tetragonal Ti2Nb2Mo2CoCu in #115 | PBEsol+SOC | net magnetization 0.06 μ_B/atom
orthorhombic Ba2WO5 (barium tungsten oxide) in #62, Ru-on-W substitution (RuW), sublattice concentration 1/4 | DFT (PBEsol) | net spin magnetisation per cell 2 μB | largest atomic spin magnetic moment 0.962 μB